Computed values

Calculations on orthorhombic Ca₄Ag₃Zn (space group Pmm2, #25) with r2SCAN meta-GGA yield a colour CIELAB (L*) of 87, a colour CIELAB (a*) of -1, a colour CIELAB (b*) of 3 and a colour CIELAB (C*) of 3.

With r2SCAN meta-GGA, we obtain for rhombohedral Sc₄Ni₂Pd (space group R-3m, #166) a nearest neighbours (Sc–Ni) of 2.69 Å and a nearest neighbours (Sc–Pd) of 2.79 Å.

Calculations on monoclinic BiCrSe₃ (space group P2₁/m, #11) with r2SCAN+rVV10 yield a mean spins with what they induce (Cr) of 3 μB.

With r2SCAN+rVV10, we obtain for KFe(CO)3(CN)3 (space group R-3) a mean Bader basin volume (K) of 20.4 Å³, a mean Bader basin volume (Fe) of 7.9 Å³, a mean Bader basin volume (C) of 10.3 Å³, a mean Bader basin volume (O) of 20.5 Å³ and a mean Bader basin volume (N) of 24.0 Å³.

With r2SCAN+rVV10 shifted to the HSE06 gap, we obtain for hexagonal Eu₄OBr₆ (space group P6₃mc, #186) an onset of direct absorption at 1 per μm of 3.32 eV, a theoretical onset above band gap of 0.20 eV, an onset of direct absorption at 10 per μm of 3.52 eV, a direct absorption at 589 nm of 0.00 per μm and an efficiency of an ideal solar cell 0.5 μm thick by direct absorption of 2.0 %.

With r2SCAN meta-GGA, we obtain for cubic U₄FeGa₁₂ (space group Im-3m, #229) an energy of formation of -0.39 eV per atom.

With r2SCAN+rVV10, we obtain for triclinic C₁₄H₁₃BrN₂OS (space group P-1, #2) a field gradient Vzz (O) of -16.4 ×10²¹ V/m², a field gradient's asymmetry (O) of 0.05, a quadrupole coupling size (O) of 10.2 MHz, a highest NQR line (O) of 3.05 MHz, a field gradient Vzz (S) of 20.4 ×10²¹ V/m² and a field gradient's asymmetry (S) of 0.63.

Calculations on triclinic C₁₃H₁₃N₃O₂S (space group P-1, #2) with r2SCAN+rVV10 yield an electron mass (along b) of 2.9 m_e, an electron mass (at 6° from [1−11]) of 30 m_e and an electron mass (at 7° from [10−1]) of 42 m_e.

With r2SCAN+rVV10, we obtain for Sr6Se5S (space group C2/m) a distance to the next valence band of 0.00 eV.

Calculations on monoclinic C₁₀H₁₀N₁₂NiO₂ (space group P2₁/c, #14) with r2SCAN+rVV10 shifted to the HSE06 gap yield a refractive index at 589 nm (at 49° from c) of 1.54, a refractive index at 589 nm (along b) of 1.91 and a refractive index at 589 nm (at 31° from a) of 2.06.

With HSE06 hybrid DFT, we obtain for monoclinic Li₂Ba₂CeSe₅ (space group C2/m, #12) a theoretical band gap of 1.76 eV.

With r2SCAN meta-GGA, we obtain for cubic Sr₂ScAsO₆ (space group Fm-3m, #225) a distance to the next valence band of 0.00 eV.